Computed values

Q: What does PBEsol+DMFT give for Mn3O in P6_322, hexagonal (at the lattice parameters of Mn3N)?
A: The maximum dynamically screened moment of a d shell in the paramagnetic state is 1.696 Bohr magnetons, the maximum equal-time d-shell moment is 2.598 Bohr magnetons and the m*/m_band is 3.938.

Task: estimate the PBEsol+DMFT result for Co4P6N12O in I-43m (remark: not the ground state).
Answer: maximum dynamically screened moment of a d shell in the paramagnetic state 2.837 Bohr magnetons and maximum equal-time d-shell moment 2.868 Bohr magnetons

Task: estimate the PBEsol+DMFT result for TiGeSe in P4/nmm, tetragonal (at the lattice parameters of HfGeSe).
Answer: maximum dynamically screened moment of a d shell in the paramagnetic state 0.112 Bohr magnetons, maximum equal-time d-shell moment 1.576 Bohr magnetons and m*/m_band 1.171

Q: What does PBEsol+DMFT give for HfFeZn4 in F-43m?
A: The maximum dynamically screened moment of a d shell in the paramagnetic state is 0.114 Bohr magnetons and the maximum equal-time d-shell moment is 1.812 Bohr magnetons.

Task: estimate the PBEsol+DMFT result for V2CrIr9 in P4/mmm.
Answer: maximum dynamically screened moment of a d shell in the paramagnetic state 1.399 Bohr magnetons, maximum equal-time d-shell moment 2.434 Bohr magnetons and m*/m_band 1.651

Q: What does PBEsol+DMFT give for C12H10CuN12 in P-1, triclinic (+1.5% (001) biaxial strain, out-of-plane dimension fixed)?
A: The maximum dynamically screened moment of a d shell in the paramagnetic state is 0.719 Bohr magnetons and the maximum equal-time d-shell moment is 0.875 Bohr magnetons.

Q: What does PBEsol+DMFT give for MgLaNi2Ga2 in P-3m1, trigonal ((0001) in-plane biaxial strain of +0.8%)?
A: The maximum dynamically screened moment of a d shell in the paramagnetic state is 0.063 Bohr magnetons, the maximum equal-time d-shell moment is 0.970 Bohr magnetons and the m*/m_band is 1.152.

Task: estimate the PBEsol+DMFT result for ZrTiMoCo in P4mm, tetragonal.
Answer: maximum dynamically screened moment of a d shell in the paramagnetic state 0.284 Bohr magnetons, maximum equal-time d-shell moment 1.757 Bohr magnetons and m*/m_band 1.302

Q: What does PBEsol+DMFT give for Ba3FeSn2O9 in P-3m1, trigonal (10 GPa)?
A: The maximum dynamically screened moment of a d shell in the paramagnetic state is 3.739 Bohr magnetons and the maximum equal-time d-shell moment is 3.900 Bohr magnetons.

Q: What does PBEsol+DMFT give for MnPb4 in Fmmm, orthorhombic ((001) in-plane biaxial strain of +1%) (remark: not the ground state)?
A: The maximum dynamically screened moment of a d shell in the paramagnetic state is 3.553 Bohr magnetons and the maximum equal-time d-shell moment is 3.684 Bohr magnetons.

Q: What does PBEsol+DMFT give for VSe in Cmcm?
A: The maximum dynamically screened moment of a d shell in the paramagnetic state is 2.786 Bohr magnetons and the maximum equal-time d-shell moment is 2.979 Bohr magnetons.

Q: What does PBEsol+DMFT give for RuPtNi3Al5 in P4mm, tetragonal?
A: The maximum dynamically screened moment of a d shell in the paramagnetic state is 0.059 Bohr magnetons, the maximum equal-time d-shell moment is 1.335 Bohr magnetons and the m*/m_band is 1.140.